nickel beryllide(210) (space group Pm-3m, #221) by r2SCAN → E_vac − EF 4.6 eV
Y2Ba3O5F2 (space group I4/mmm, #139) by r2SCAN → density ρ 5.40 g cm⁻³, E_hull (compound itself excluded from the hull) 21 meV atom⁻¹, atomisation energy per atom 6.10 eV per atom